Simulation summary

Task: estimate the DFT-r2SCAN result for a (100)-oriented ordered In$_{0.5}$Ga$_{0.5}$As surface in P-4m2 (18.7-Å-thick slab).
Answer: theoretical band gap E$_g$ 0.79 eV
Experimentally, In0.5Ga0.5As (alloy, F-43m) has a band gap of 0.72 eV (polycrystal, 300 K, direct, n = 5e16 to 2.5e18 cm-3, photoconductivity).